ScRu₂Sb (space group Fm3̄m, no. 225); r2SCAN+rVV10; mean atomic volume: 15.8 Å³/atom
LaPr₇Nb₈O₃₂ (space group C2, no. 5); r²SCAN; mean atomic volume: 13.7 Å³/atom
Mg2WO5 (space group Cmcm); r2SCANh; mean atomic volume: 11.9 Å³/atom
Ca₄GaSn₃ (space group Pmm2, no. 25); PBEsol; mean atomic volume: 28.5 Å³/atom